{"formula": "α-VO(TeO3)", "xc": "r²SCAN+U", "hole effective mass along a [m_0]": 1.6, "mh* along b [m_0]": 3.0, "out-of-plane hole effective mass (⊥ ab) [m_0]": 6.2}
{"formula": "barium zirconium sulfide", "sg": "P63/mmc", "xc": "r²SCAN+rVV10", "basal-plane hole effective mass [m_0]": 0.94, "hole effective mass along the c axis [m_0]": 1.8}
{"formula": "SrPb(CN2)Cl2", "sg": "Cm", "xc": "DFT (r2SCAN)", "hole effective mass at 3° from the a axis [m_0]": 0.51, "valence-band hole effective mass at an angle of 3° to the reciprocal axis c* [m_0]": 4.4, "mh* along b [m_0]": 6.4}
{"formula": "Cs2Cu2NpSe4", "sg": "C2/m", "xc": "r²SCAN+rVV10", "mh* along b [m_0]": 0.40, "hole effective mass along a [m_0]": 4.7}